Simulation summary

r2SCAN run on MgAg2Ga (P4/mmm) finished: permittivity at 633 nm (ε1) = -11, permittivity at 633 nm (ε2) = 16
r2SCAN run on Sc2Ti2BiSb (I4mm) finished: mean Bader basin volume (Sc) = 13.2 Å³, mean Bader basin volume (Ti) = 16.0 Å³, mean Bader basin volume (Bi) = 37.2 Å³, mean Bader basin volume (Sb) = 36.1 Å³